Calculated properties

silicon substituting for molybdenum at the (211) twin boundary in C11b MoSi₂, substituting on the most open Mo site, one antisite atom per 0.85 nm² by r2SCAN (remark: not checked against measurements) → segregation energy from a substitutional site in bulk MoSi2 (negative if bound) -1.88 eV